Computed values

[HSE06] 4H-SiC, substitutional Mg impurity at the Si site, 4H polytype, charge +1, spin 3/2, on the quasi-cubic site of Si, about C3v symmetry, nucleus: C with 3 Si at 1.86 Å and 1 Mg at 2.16 Å, with the most spin, mean of 4 alike: isotropic ¹³C hyperfine coupling constant = 13.2 MHz, ¹³C anisotropic hyperfine parameter b (A∥ = a + 2b) = 14.6 MHz, ∫(ρ↑ − ρ↓) dV over the atom's Voronoi cell = 0.471 electrons, spin-up minus spin-down s occupation in the atom's PAW sphere = 0.014 electrons, p-orbital spin population in the atom's PAW sphere = 0.257 electrons
[r2SCAN on HSE06 geometries] C (space group Fd-3m), F on C's site, charge 0, spin 3/2, about C3v symmetry, nucleus: C with 4 C at 1.54 to 1.55 Å, 2.52 Å from the atom with the most spin, mean of 3 alike (remark: a state with opposed spins is lower; not HSE06's ground state; in a test radical the isotropic part was over 25% off the all-electron value): isotropic ¹³C hyperfine coupling constant = 8.49 MHz, ¹³C anisotropic hyperfine parameter b (A∥ = a + 2b) = -0.48 MHz